[GGA-PBE] Ga2Te2S (Cc), neutral vacancy on the gallium sublattice (next to 2 S and 2 Te), 40 atoms/cell (remark: doubtful: the moment doesn't fit the electron count, so bands are partly filled on this k-mesh): net spin moment of the cell = 0.651 μB, largest spin moment on one atom = 0.098 μB
[GGA-PBE] HfZrTi2O8 (Pmm2), N substituting for O (site 4 of 8), 1 in 16: net spin moment of the cell = 1 μB, largest spin moment on one atom = 0.584 μB
[GGA-PBEsol] beta-Ge3N4, neutral nitrogen interstitial, 28 atoms/cell: net spin moment of the cell = 1 μB, largest spin moment on one atom = 0.170 μB
[PW91] Al6P2AsSb3 (Pmm2), neutral P vacancy (site 2 of 2), 48-atom cell (remark: doubtful): net spin moment of the cell = 0.334 μB, largest spin moment on one atom = 0.027 μB
[r2SCAN meta-GGA] SrGaSnH (P3m1), bismuth substitutional on tin, 1 in every 9 substituted (remark: doubtful): net spin moment of the cell = 0.250 μB, largest spin moment on one atom = 0.011 μB
[GGA-PBE] diamond cubic Si (Fd-3m), O substituting for Si, 1 in 54 (remark: doubtful): net spin moment of the cell = 0.248 μB, largest spin moment on one atom = 0.070 μB
[GGA-PBE] Li6ZnCl8 (Fm-3m), neutral copper in an interstitial position, 30 atoms/cell (remark: doubtful): net spin moment of the cell = 0.109 μB, largest spin moment on one atom = 0.094 μB
[DFT-LDA] HgPbO3 (R-3c), nitrogen substitutional on oxygen, x_N = 8.33%: net spin moment of the cell = 1.048 μB, largest spin moment on one atom = 0.943 μB
[GGA-PBEsol] rock-salt SrS (Fm-3m), nitrogen substitutional on sulfur, 1 in every 27 substituted: net spin moment of the cell = 1 μB, largest spin moment on one atom = 0.768 μB
[r2SCAN meta-GGA] CaZnC2O6 (R-3), gallium substitutional on carbon, 1 in every 8 substituted: net spin moment of the cell = 1 μB, largest spin moment on one atom = 0.159 μB
[GGA-PBE] CuAu-ordered InGaP2 (P-4m2), neutral gallium-on-phosphorus antisite, 32 atoms/cell (remark: doubtful): net spin moment of the cell = 0.210 μB, largest spin moment on one atom = 0.031 μB
[GGA-PBE] BeBr2 (P3_121), neutral bromine interstitial, 27 atoms/cell: net spin moment of the cell = 1 μB, largest spin moment on one atom = 0.346 μB
[r2SCAN meta-GGA] Al3GaO6 (Cm), neutral Al vacancy (site 2 of 3), 30-atom cell: net spin moment of the cell = 3 μB, largest spin moment on one atom = 0.737 μB
[r2SCAN meta-GGA] Ga4Al2P3As3 (P3m1), neutral aluminum-on-phosphorus antisite (site 3 of 3), 36 atoms/cell (remark: doubtful: the moment doesn't fit the electron count, so bands are partly filled on this k-mesh): net spin moment of the cell = 1.75 μB, largest spin moment on one atom = 0.142 μB
[GGA-PBE] In2CS (R3m), neutral vacancy on the indium sublattice (4-fold site), 28 atoms/cell (remark: doubtful: the moment doesn't fit the electron count, so bands are partly filled on this k-mesh): net spin moment of the cell = 1.222 μB, largest spin moment on one atom = 0.654 μB
[GGA-PBEsol] GeSi3 (P21/m), neutral H interstitial, 32-atom cell (remark: doubtful): net spin moment of the cell = 0.001 μB, largest spin moment on one atom = 0.000 μB